Simulation summary

r2SCAN+rVV10 gives C16H22N2O5 [#1] an E_hull of 141 meV atom⁻¹, an atomization energy per atom of 4.74 eV per atom and a ρ_calc of 1.42 g cm⁻³.